Calculated properties

thermal ALD of ZrAl3 on Al-terminated D023-ZrAl3(110) from Zr(N(CH3)2)4, then Al(CH3CH(CH2)CH3)3, doses: 10 Pa for 2 s then 100 Pa for 10 s, with 5 s purges by a mean-field microkinetic model on RPBE//rev-vdW-DF2 (worse than guessing on published processes) (remark: this model missed its lab check; growth from the precursor alone may be false; the model has no sink for the precursor's carbon, so any that stays limits growth; saturation is unsure, as dense layers rebuild the surface; no growth of ZrAl3; that may be false, as this functional puts deposition too far uphill) -> net Al growth per cycle (100 °C) 0.00 atoms/nm², net Zr growth per cycle (100 °C) 0.00 atoms/nm²
the gas-phase addition MoO2(acac)2 + BCl3 → MoO(BCl2O)(acac)2Cl, acac: acetylacetonate by transition-state theory with Eckart tunneling on ωB97M-V//ωB97X-D3(BJ) (remark: not checked against measurements; overstated, as the saddle lies below the reactants; may be far slower at low pressure) -> log10 of the rate constant in cm³ molecule⁻¹ s⁻¹ (100 °C, high-pressure limit) -15.4, log10 of the rate constant in cm³ molecule⁻¹ s⁻¹ (200 °C, high-pressure limit) -15.6, log10 of the rate constant in cm³ molecule⁻¹ s⁻¹ (300 °C, high-pressure limit) -15.7, log10 of the rate constant in cm³ molecule⁻¹ s⁻¹ (400 °C, high-pressure limit) -15.7
hydroxylated (101) face of α-cristobalite SiO2 with 4.9 OH nm⁻² present as single silanols, band of the Si-O stretch of OH bonded to Hf and Si (one mode per cell) at the reacting site after the step O-HfCl(OH)2* + H2O → O-Hf(OH)3* + HCl (earlier: HfCl4 binds at O-H and loses Cl as HCl, then H2O replaces the grafted group's Cl with OH, releasing HCl (twice)), computational cell 1.6 nm² in area by rev-vdW-DF2 (remark: not checked against measurements; the product may have lower forms) -> infrared intensity (per cell, field normal to the surface) 26 km/mol
S/W(110) with 1.2 S atoms nm⁻² adsorbed on the originally clean surface, reaction 1/2 S2(g) → S(surface), periodic surface cell, 0.85 nm² in area by rev-vdW-DF2//r2SCAN+rVV10 (remark: r2SCAN+rVV10 missed its lab check) -> mean reaction energy (from zero up to this coverage) -3.79 eV
rhombohedral perovskite lanthanum aluminate, H interstitial complexed with the H interstitial, charge +2, Ci symmetry, local vibrational mode: the 2nd highest of 5, shared by the defect's H and H by r²SCAN -> share of the mode's kinetic energy (on one of the defect's two H) 0.51, share of the mode's kinetic energy (on the other of the defect's two H) 0.44, share of the mode's kinetic energy (on an O 0.98 Å from the defect's H, the higher in share of 2 such) 0.03, share of the mode's kinetic energy (on an O 0.98 Å from the defect's H, the lower in share of 2 such) 0.03, angle of the motion from the c axis (for one of the defect's two H) 52 degrees
extra hydrogen atom in an interstitial position near the boundary between HfO2/SiO2 and the (001) face of Si0.75Ge0.25 strained to match silicon, 0.0 Å into the Si0.75Ge0.25 from interface 1, the upper (001) face of Si0.75Ge0.25 against SiO2, bonded to 1 Ge + 1 Si at charge +1, bonded to 1 Si at charge -1 by HISS (remark: one site in one model; shallow levels aren't counted) -> stable charge with the Fermi level at the VBM of Si0.75Ge0.25 1 e, stable charge with the Fermi level at the CBM of Si0.75Ge0.25 -1 e
orthorhombic antipolar ZrO2 (space group No. 61, Pbca) containing praseodymium on 6.25% of its cation sites and charge-balancing oxygen vacancies on 1.56% of its O sites, fully relaxed, single Zr30Pr2O63 SQS by HSE06 on r2SCAN+rVV10 geometries (remark: not checked against measurements) -> energy relative to the polar Pca21 phase -0.8 meV per formula unit
[Hg(C3H4N2)2(H2O)2]2+ cation in aqueous media, roughly seesaw, singlet, ligand bound by 2 ring N, protonated at ring N ×2; ligand, in any protonation state: imidazole by ωB97M-V/SMD//B3LYP-D4 with no outer waters -> HOMO energy -9.735 eV, LUMO energy (may be a diffuse state) 0.414 eV, continuum solvation energy -755.8 kJ/mol, dipole moment (about the center of mass) 6.12 D